DFT results

ωB97M-V/SMD//B3LYP-D4 with no outer waters gives [Ti(C$_{3}$H$_{2}$O$_{4}$)$_{2}$(OH)$_{2}$]²⁻ in aqueous solution (octahedral, singlet, ligand bound by 4 carboxyl O; ligand, in any protonation state: malonate) an intrinsic atomic orbital (IAO) charge of the Ti atom of 1.46 e, a mean intrinsic atomic orbital charge per malonate ligand of -1.36 e, an average IAO charge per hydroxide ligand of -0.37 e and an IAO partial charge of the most positively charged hydrogen atom of 0.407 e. ωB97M-V/SMD//B3LYP-D4 with no outer waters gives aqueous [Ti(C2H3O3)(OH)(H2O)4]²⁺ (octahedral, singlet, ligand bound by 1 alcohol O, protonated at carboxyl O; ligand, in any protonation state: glycolate) an intrinsic atomic orbital (IAO) charge of the Ti atom of 1.51 e, an intrinsic atomic orbital charge on the glycolate ligand of -0.11 e, an average H2O ligand charge (IAO) of 0.21 e, an IAO fragment charge of the hydroxido ligand of -0.24 e and an IAO partial charge of the most positively charged hydrogen atom of 0.454 e.